First-principles data

Calculations on interstitial carbon (C_i) in wurtzite aluminum nitride (P63mc) (charge +2, atom: Al with 4 N at 1.87 to 2.18 Å, 1 C at 1.92 Å and 3 Al at 2.63 to 2.64 Å, 1.9 Å from the defect) with r2SCAN ΔSCF (remark: such values missed their lab check, which had only other elements) yield a ΔBE(Al 2p) vs. defect-free bulk of 1.09 eV, an Al 2p initial-state CLS vs. defect-free bulk of 1.14 eV and a final-state contribution to the Al 2p core-level shift relative to the perfect crystal of -0.05 eV.